Mn dissolved in molybdenum monophosphide [P-6m2, hexagonal] (Δμ_i ≤ 0 and vacancy E_f ≥ 0 as the only bounds on the rich limits, no limits from other compounds) was studied in optB86b-vdW on r2SCAN geometries (remark: the same calculation in r2SCAN missed its lab check; this route is in doubt), where its equilibrium activation energy of diffusion by P vacancies, from its most stable site (Mo-rich) equals 4.52 eV and its equilibrium activation energy of diffusion by P vacancies, from its most stable site (P-rich) equals 8.63 eV.